Li₂CdSiSe₄ [I-42m] was studied in optB86b-vdW+U, where its hole mass (harmonic mean over directions) equals 1.293 m_e.
In7GaAs4Bi4 [Pm] (+0.5% uniaxial strain along [010]) was studied in GGA-PBEsol, where its energy relative to the unstrained cell equals 0.091 meV/atom and its uniaxial stress, positive in tension equals 0.204 GPa.
Within GGA-PBEsol, Mn4Fe [I4/m] (remark: doubtful: it relaxed to a cell whose proportions differ from the given one's by over 8%) is found to have a density of states within about 0.2 eV of the Fermi level of 1.399 states/eV per atom, a spin polarisation near the Fermi level of 41.58 % and a largest spin moment on one atom of 2.180 μB.
WHf2Si2C5 [R3m] was studied in SG4, where its density of states within about 0.2 eV of the Fermi level equals 0.258 states/eV per atom.